1. trigonal Na2SO3 in P-3, #147, (01-11) slab: r2SCAN+rVV10 surface energy per unit area 0.59 J/m2
2. HoNiC2 in Amm2, (211) surface, no spin: r2SCAN meta-GGA surface energy per unit area 1.83 J/m2
3. HfVMo in Imma, (103) surface: r2SCAN meta-GGA surface energy per unit area 2.57 J/m2
4. NbZn2Ga in Cmcm, (021) surface: r2SCAN meta-GGA surface energy per unit area 1.37 J/m2
5. hexagonal Y2S3 in P6_3/m, #176, (10-10) slab: r2SCAN meta-GGA surface energy per unit area 0.48 J/m2
6. Cu4Si in P213, (210) surface: r2SCAN meta-GGA surface energy per unit area 1.55 J/m2
7. cubic Y3Al3Cr2O12 in Ia-3d, #230, (110) slab: r2SCAN meta-GGA surface energy per unit area 2.34 J/m2
8. monoclinic KSbS2 in C2/c, #15, (11-1) slab: r2SCAN+rVV10 (remark: perhaps lowered by a distortion) surface energy per unit area 0.32 J/m2
9. orthorhombic Co2Si, (210) slab: r2SCAN meta-GGA surface energy per unit area 2.13 J/m2
10. rhombohedral Sc2TiB4O in R-3m, #166, (01-18) slab: r2SCAN meta-GGA surface energy per unit area 2.29 J/m2
11. rhombohedral CdIn2TiO6 in R3, #146, (2-1-16) slab: r2SCAN meta-GGA surface energy per unit area 1.26 J/m2
12. tetragonal Pd2AgHg in P4/mmm, #123, (110) slab: r2SCAN meta-GGA surface energy per unit area 1.04 J/m2
13. monoclinic CdZnAs4 in Cc, #9, (001) slab: r2SCAN meta-GGA surface energy per unit area 0.39 J/m2
14. monoclinic YBeTaO5 in C2/c, #15, (10-2) slab: r2SCAN meta-GGA surface energy per unit area 0.85 J/m2
15. cubic LiCuPo in F-43m, #216, (331) slab: r2SCAN meta-GGA surface energy per unit area 0.51 J/m2
16. BeI2 in I41/acd, (110) surface: r2SCAN+rVV10 surface energy per unit area 0.25 J/m2
17. tetragonal V4N3 in I4/mmm, #139, (100) slab: r2SCAN meta-GGA surface energy per unit area 1.42 J/m2
18. orthorhombic Li2In3Ge3 in Imm2, #44, (100) slab: DFT (PBEsol) surface energy per unit area 0.70 J/m2
19. cubic Zr3TaC4 in Pm-3m, #221, (100) slab: r2SCAN meta-GGA surface energy per unit area 1.64 J/m2
20. trigonal LaAlTeO6 in P312, #149, (10-11) slab: r2SCAN meta-GGA (remark: may be polar) surface energy per unit area 1.35 J/m2
21. cubic BiRhTe in P2_13, #198, (210) slab: r2SCAN+rVV10 surface energy per unit area 1.18 J/m2
22. tetragonal SrBiCoTiO6 in P4mm, #99, (001) slab: r2SCAN meta-GGA (remark: may be polar) surface energy per unit area 0.92 J/m2
23. tetragonal VMoO5 in P4/n, #85, (111) slab: r2SCAN meta-GGA (remark: perhaps lowered by a distortion) surface energy per unit area 0.23 J/m2
24. Cs2LiAs7 in R3m, (10-14) surface: r2SCAN+rVV10 (remark: perhaps lowered by a distortion) surface energy per unit area 0.22 J/m2